r²SCAN predicts that substitutional Cl on the Ir site at the Σ3 (112)[1-10] symmetric tilt grain boundary of CsCl-type IrAl (one impurity atom per 0.88 nm²) (remark: not checked against measurements) has a segregation energy from a substitutional site in bulk IrAl (negative if bound) (most stable site) of -1.30 eV.